We ran rev-vdW-DF2 on HfCpCl adsorbed on Hf/N-terminated HfN(100) and found that its sum of net atomic Bader charges over the adsorbate is -0.22 e, its ΔΦ (after minus before adsorption) at one adsorbate per 1.03 nm² is 0.28 eV and its top harmonic vibrational frequency of the adsorbed species is 3152 1/cm.
We ran r2SCAN on an O atom (bonded to 2 In and 1 Ga at 1.91 to 2.20 Å) in amorphous In-Ga oxide (In:Ga = 2:1) (defect-free, quenched sample 3) (remark: such values missed their lab check; a learned potential made the glass) and found that its ¹⁷O quadrupolar coupling constant C_Q is 3.97 MHz and its quadrupolar asymmetry is 0.67.
We ran HSE06//r²SCAN+rVV10 on the removal of one surface atom as SiCl(g) on Si0.5Ge0.5(100)-(2×1), with one Cl on each dimer atom, after adsorbing 13.1 O per nm² (1.23 nm² cell) (remark: not checked against measurements; a rebuilt layer, which a real surface needn't reach; an upper bound; one random arrangement of the alloy) and found that its ΔE_removal at the most favorable site found, with any ligands drawn from the surface is 6.19 eV.
We ran r²SCAN on HSE06 geometries on Sc on Al's site next to interstitial N in wurtzite AlN (P63mc) (charge +2, spin 1/2, about Cs symmetry, nucleus: N with 4 Al at 1.83 to 1.91 Å, 2.91 Å from the atom with the most spin, mean of 2 alike) (remark: in a test radical the isotropic part was over 25% off the all-electron value) and found that its a_iso(¹⁴N) is 2.52 MHz and its axial part b of the ¹⁴N hyperfine interaction (A∥ = a_iso + 2b) is 0.72 MHz.
When wurtzite AlN with Zn on 4.17% of the cation sites and Sn on 4.17% of the cation sites (stress-free, one quasi-random Al44Zn2Sn2N48 cell, uniform polarization reversal through the layered hexagonal structure) is calculated with r²SCAN+rVV10, the mean displacement of the anion sublattice relative to the cation sublattice is 1.191 Å and the effective charge of an anion over its travel is -2.97 e.
When Ag interstitial migration in boron nitride (BN) (F-43m, #216) (path: the lowest for long-range travel, charge +1) is calculated with r2SCAN (remark: a rival form or path lies close; not checked against measurements), the migration barrier at a hydrostatic volumetric strain of -1.5% is 1.818 eV, the migration barrier at a hydrostatic volumetric strain of +1.5% is 1.645 eV, the lowest migration barrier over all orientations under -2% biaxial strain in the (001) plane is 1.909 eV, the lowest migration barrier over all orientations under +2% biaxial strain in the (001) plane is 1.558 eV, the activation energy for migration in the most favorable orientation, uniaxially stressed along [110] to -1% strain is 1.508 eV and the activation energy for migration in the most favorable orientation, uniaxially stressed along [110] to +1% strain is 1.463 eV.
When free-standing monolayer 1H-MoS2 at 6% biaxial tension with two S vacancies, one in each face and as close as possible, plus one adsorbed Li atom is calculated with HSE06+rVV10 on r²SCAN+rVV10 geometries (remark: the same calculation in r2SCAN+rVV10 missed its lab check), the −ΔE_ads at the most stable site, relative to the free atom is 3.44 eV, the saddle-point energy for permeation relative to the free atom is -3.44 eV, the ΔE_min (ref. adatom on pristine sheet) is -0.45 eV and the ETS for penetration vs. adatom on the pristine sheet is -0.45 eV.
When a Ga atom (bonded to 4 O; 3.03 Å from the defect) at interstitial H (charge -1; as a hydroxyl; nearest metals Ga at 2.5 Å, Zn at 2.5 Å, In at 3.0 Å, In at 3.0 Å and Ga at 3.0 Å) in amorphous multicomponent oxide with In, Ga and Zn cations in a mole ratio of 1:3:6 is calculated with HSE06 on r²SCAN geometries (remark: such values missed their lab check; a learned potential made the glass; it may ionize in a larger cell; metals trap two of the electrons, and in HSE06 such forms are almost never as stable as charge +1), the nuclear quadrupole coupling constant C_Q of ⁷¹Ga is 17.8 MHz.